compound  space group  system  method  remark  result
NiYb₂BaO₅  Immm  -0.75% uniaxial strain along [001]  r2SCAN meta-GGA  4f moments left out  largest single-site spin moment (m_max) 1.640 μB; total energy per atom referenced to zero strain 0.533 meV atom⁻¹; applied uniaxial stress (σ > 0 for tension) -1.584 GPa
MnZnF4  Pnc2  -  r2SCAN meta-GGA  not the ground state  largest single-site spin moment (m_max) 4.398 μB